Calculated properties

Crystal	Space group	Case	Theory	Remark	Result
Nb4MoCo3	P4/mmm	-	r2SCAN	doubtful: it includes the strain energy of another functional's geometry	formation energy per atom 0.06 eV atom⁻¹
orthorhombic ordered Mo0.5W0.5Ge2	Cmme	2/2 SL	PBEsol	-	V/N 14.9 Å3/atom
tetragonal Zn2NaCsAs2	P4mm	-	rSCAN	doubtful: it includes the strain energy of another functional's geometry	formation energy per atom -0.49 eV atom⁻¹
orthorhombic SnTiS4	P2221	2/2 SL	PET-OMat-S (machine-learned potential)	-	formation energy per atom -0.69 eV atom⁻¹
orthorhombic MnLi2Br2Cl2	Cmmm	1/1 SL	r2SCAN	-	V/N 22.0 Å3/atom
trigonal MoCs2Br6	P-3m1	-	PBEsol+DMFT	-	maximum long-time d-shell magnetic moment in the paramagnetic phase 1.911 μ_B; max. instantaneous d moment 2.352 μ_B; quasiparticle mass enhancement 3.177
monoclinic In3AuPt	P2/c	2/2 SL	PET-MAD-S 1.6 (machine-learned potential)	-	formation energy per atom -0.40 eV atom⁻¹
tetragonal AgKBr2	P4/mmm	1/1 SL	LDA	-	me* 0.22 m_e
MgZnC2N4	R-3m	1 + 1 superlattice	RPA@r2SCAN	-	formation energy per atom -0.34 eV atom⁻¹
orthorhombic GaAlSSe2	Imm2	1/1 SL	MN12-L	-	median optical transition energy 6.378 eV
rhombohedral Ru3Ti2Sb2	R3m	-	r2SCAN	-	directional harmonic mean hole mass ⟨1/mh*⟩⁻¹ 0.644 m_e
Li2Lu2Pd2SiGe	R3m	2 + 2 superlattice	SevenNet-0 (machine-learned potential)	-	V/N 16.4 Å3/atom
tetragonal AlCu2Nb	P4/mmm	-	MACE-MPA-0 (machine-learned potential)	-	elastic stiffness coefficient c44 103.5 GPa; Γ-point frequency of the computational cell's topmost phonon branch 269.7 cm⁻¹; Poisson's ratio (Hill) 0.315; polycrystalline P-wave velocity 5.529 km s⁻¹; speed of sound (shear waves, polycrystal) 2.876 km s⁻¹; ΘD (elastic) 398.7 K
Rh2SnSiS2	P21	2 + 2 superlattice	PBEsol	-	formation energy per atom -0.59 eV atom⁻¹
rhombohedral Cd2Zn2SeTe3	R3m	2/2 SL	HLE17	-	directional harmonic mean hole mass ⟨1/mh*⟩⁻¹ 0.359 m_e
AlB2-type magnesium diboride	P6/mmm	-	TM	-	N(E) within ~0.4 eV of EF 0.225 states/eV per atom